First-principles data

Calculations on VPb<sub>3</sub>O<sub>4</sub>F<sub>3</sub> [#146] with PBE+U yield a maximum local spin moment of 0.000 Bohr magnetons.